Relaxed structures from a DFT study of these cases:
- Sb in place of one Ru atom in the top plane of the Al/Ru-terminated RuAl(110) surface
- Sb in place of one Ru atom 2.1 Å below the Al/Ru-terminated RuAl(110) surface
- Sb in place of one Ru atom 4.2 Å below the Al/Ru-terminated RuAl(110) surface

They can include metastable forms, forms that only their symmetry keeps from distorting, and reference structures, such as a clean host or a free molecule. Many lattices were held, and may come from another functional. Learned potentials proposed many of the starting structures, and made any amorphous part.

A slab (36 Al, 35 Ru and 1 Sb atoms), relaxed in rev-vdW-DF2 with the first 24 atoms held:
72
Lattice="8.9748 0 0 -2.9916 8.4615 0 0 0 24.1" pbc="T T F"
Ru 4.487 0 5.5
Al 1.994 0.705 5.5
Ru -0.499 1.41 5.5
Al 5.983 2.115 5.5
Ru 3.49 2.821 5.5
Al 0.997 3.526 5.5
Ru -1.496 4.231 5.5
Al 4.986 4.936 5.5
Ru 2.493 5.641 5.5
Al 0 6.346 5.5
Ru -2.493 7.051 5.5
Al 3.989 7.756 5.5
Al 0 0 7.615
Ru 6.482 0.705 7.615
Al 3.989 1.41 7.615
Ru 1.496 2.115 7.615
Al -0.997 2.821 7.615
Ru 5.485 3.526 7.615
Al 2.992 4.231 7.615
Ru 0.499 4.936 7.615
Al -1.994 5.641 7.615
Ru 4.487 6.346 7.615
Al 1.994 7.051 7.615
Ru -0.499 7.756 7.615
Al 1.994 0.705 9.697
Ru -0.5 1.414 9.722
Al 5.981 2.121 9.713
Ru 3.492 2.824 9.724
Al 0.999 3.527 9.718
Ru -1.494 4.23 9.719
Al 4.986 4.936 9.713
Ru 2.491 5.642 9.719
Al -0.002 6.344 9.718
Ru 6.48 7.048 9.723
Al 3.991 7.751 9.713
Ru 1.497 8.458 9.722
Ru 6.482 0.705 11.813
Al 3.999 1.423 11.835
Ru 1.5 2.092 11.823
Al -0.998 2.831 11.84
Ru 5.491 3.537 11.831
Al 2.987 4.23 11.843
Ru 0.499 4.936 11.845
Al -1.989 5.642 11.842
Ru 4.482 6.335 11.831
Al 1.996 7.04 11.84
Ru -0.502 7.78 11.822
Al 5.974 8.448 11.835
Ru -0.486 1.418 13.922
Al 5.978 2.106 13.906
Ru 3.484 2.824 13.941
Al 1.015 3.489 13.881
Al 4.986 4.936 13.947
Al -0.018 6.383 13.881
Ru -2.486 7.047 13.941
Al 3.994 7.766 13.907
Ru 1.484 8.454 13.922
Al 1.994 0.705 13.992
Ru -1.465 4.244 14.006
Ru 2.463 5.628 14.007
Ru 6.482 0.705 16.026
Al 7.919 2.68 16.02
Ru 5.527 3.444 16.032
Ru 4.445 6.427 16.032
Al 2.053 7.192 16.021
Al 0.044 0.038 16.055
Al 3.945 1.372 16.056
Ru 1.477 2.254 16.077
Al 3.203 4.217 16.054
Al 6.77 5.654 16.054
Ru -0.48 7.617 16.077
Sb 0.499 4.936 16.658

A slab (36 Al, 35 Ru and 1 Sb atoms), relaxed in rev-vdW-DF2 with the first 24 atoms held:
72
Lattice="8.9748 0 0 -2.9916 8.4615 0 0 0 24.1" pbc="T T F"
Ru 4.487 0 5.5
Al 1.994 0.705 5.5
Ru -0.499 1.41 5.5
Al 5.983 2.115 5.5
Ru 3.49 2.821 5.5
Al 0.997 3.526 5.5
Ru -1.496 4.231 5.5
Al 4.986 4.936 5.5
Ru 2.493 5.641 5.5
Al 0 6.346 5.5
Ru -2.493 7.051 5.5
Al 3.989 7.756 5.5
Al 0 0 7.615
Ru 6.482 0.705 7.615
Al 3.989 1.41 7.615
Ru 1.496 2.115 7.615
Al -0.997 2.821 7.615
Ru 5.485 3.526 7.615
Al 2.992 4.231 7.615
Ru 0.499 4.936 7.615
Al -1.994 5.641 7.615
Ru 4.487 6.346 7.615
Al 1.994 7.051 7.615
Ru -0.499 7.756 7.615
Ru 4.476 0.036 9.691
Al 1.977 0.694 9.719
Ru -0.499 1.41 9.724
Al 6.001 2.126 9.719
Ru 3.502 2.784 9.691
Al 0.999 3.528 9.721
Ru -1.485 4.238 9.731
Al 4.987 4.933 9.72
Ru 2.493 5.641 9.723
Al -0.001 6.349 9.72
Ru 6.471 7.044 9.731
Al 3.987 7.754 9.721
Al 3.025 4.139 11.711
Al 1.961 7.142 11.711
Al 8.968 -0.001 11.847
Ru 6.48 0.706 11.841
Ru 1.498 2.114 11.841
Al -0.991 2.82 11.847
Ru 5.487 3.526 11.843
Ru -0.501 7.755 11.843
Al 3.989 1.41 11.89
Ru 0.542 4.952 11.888
Al -1.994 5.64 11.853
Ru 4.444 6.329 11.887
Al 2.007 0.697 13.948
Al 5.97 2.123 13.948
Ru -0.499 1.409 13.979
Ru 3.465 2.912 13.98
Al 0.948 3.367 13.97
Ru -1.416 4.227 13.971
Al 5.175 4.855 13.968
Al -0.189 6.426 13.968
Ru 6.402 7.053 13.971
Al 4.038 7.914 13.97
Ru 1.521 8.368 13.98
Sb 2.493 5.64 14.092
Ru 0.691 5.025 15.969
Ru 4.296 6.256 15.968
Ru 6.491 0.806 16.078
Al 3.989 1.41 16.059
Ru 1.486 2.014 16.078
Al -0.902 2.912 16.124
Ru 5.532 3.491 16.09
Al -1.994 5.641 16.099
Ru -0.546 7.79 16.09
Al 5.888 8.369 16.124
Al 3.049 3.982 16.472
Al 1.938 7.299 16.471

A slab (36 Al, 35 Ru and 1 Sb atoms), relaxed in rev-vdW-DF2 with the first 24 atoms held:
72
Lattice="8.9748 0 0 -2.9916 8.4615 0 0 0 24.1" pbc="T T F"
Ru 4.487 0 5.5
Al 1.994 0.705 5.5
Ru -0.499 1.41 5.5
Al 5.983 2.115 5.5
Ru 3.49 2.821 5.5
Al 0.997 3.526 5.5
Ru -1.496 4.231 5.5
Al 4.986 4.936 5.5
Ru 2.493 5.641 5.5
Al 0 6.346 5.5
Ru -2.493 7.051 5.5
Al 3.989 7.756 5.5
Al 0 0 7.615
Ru 6.482 0.705 7.615
Al 3.989 1.41 7.615
Ru 1.496 2.115 7.615
Al -0.997 2.821 7.615
Ru 5.485 3.526 7.615
Al 2.992 4.231 7.615
Ru 0.499 4.936 7.615
Al -1.994 5.641 7.615
Ru 4.487 6.346 7.615
Al 1.994 7.051 7.615
Ru -0.499 7.756 7.615
Al 5.952 2.203 9.606
Al 4.02 7.669 9.606
Al 1.994 0.705 9.724
Ru 3.488 2.824 9.731
Al 0.992 3.526 9.713
Ru 7.476 4.235 9.733
Ru 2.496 5.637 9.733
Al 0.005 6.346 9.713
Ru -2.491 7.048 9.731
Ru 4.532 0.018 9.784
Ru 8.432 1.393 9.783
Al 4.986 4.936 9.751
Sb 6.481 0.705 11.948
Al 3.79 1.484 11.86
Ru 1.426 2.133 11.851
Al -0.939 2.983 11.866
Ru 5.498 3.462 11.885
Al 2.998 4.229 11.867
Ru 0.499 4.936 11.864
Al 6.973 5.642 11.867
Ru 4.473 6.41 11.885
Al 1.936 6.889 11.867
Ru -0.43 7.739 11.851
Al -2.794 8.388 11.86
Ru 4.581 0.04 13.908
Ru 8.381 1.37 13.907
Al 1.994 0.705 13.96
Ru 3.476 2.824 13.988
Al 0.976 3.501 13.984
Ru -1.493 4.249 13.994
Al 4.986 4.935 14.015
Ru 2.49 5.621 13.994
Al 0.021 6.37 13.984
Ru -2.479 7.047 13.988
Al 5.933 2.266 14.204
Al 4.038 7.604 14.203
Ru 6.482 0.704 16.122
Al 3.992 1.422 16.104
Ru 1.474 2.092 16.061
Al 7.978 2.815 16.104
Al 2.957 4.2 16.119
Ru 0.498 4.936 16.074
Al -1.961 5.671 16.119
Al 1.994 7.055 16.103
Ru -0.478 7.779 16.06
Al 5.98 8.449 16.104
Ru 5.474 3.592 16.201
Ru 4.497 6.279 16.201
